Computed values

PbSnSeS (space group Cm) was studied in vdW-DF3-opt2, where its interlayer sliding barrier equals 3.64 meV/Å^2.
SiAs2Te4 (space group R-3m) was studied in r²SCAN+D4, where its interlayer sliding barrier equals 2.02 meV/Å^2 and its sliding barrier ΔE_slide (larger value if there are two inequivalent gaps) equals 2.02 meV/Å^2.
tantalum disulfide (space group P63mc) was studied in optB86b-vdW, where its interlayer sliding barrier equals 1.45 meV/Å^2 and its sliding barrier ΔE_slide (larger value if there are two inequivalent gaps) equals 1.45 meV/Å^2.
Ba2La2As3 (space group R-3m) was studied in optB86b-vdW, where its interlayer sliding barrier equals 0.46 meV/Å^2 and its sliding barrier ΔE_slide (larger value if there are two inequivalent gaps) equals 0.46 meV/Å^2.